Calculations on a neutral vacant Hf site in ZrHf3N (Pm-3m) (35-atom host supercell, chemical potentials taken from the elemental phases) with r2SCAN yield a formation enthalpy of 3.78 eV.